Calculated properties

CdNiC<sub>2</sub>O<sub>6</sub> (space group R-3), neutral point defect Va<sub>C</sub>, 40-atom cell by PBEsol+DMFT -> largest lasting moment of a d shell in the paramagnet 1.854 μB, largest instantaneous moment of a d shell 1.891 μB
Fe<sub>3</sub>Ir (space group P4/mmm) by PBEsol+DMFT -> largest lasting moment of a d shell in the paramagnet 2.398 μB, largest instantaneous moment of a d shell 2.679 μB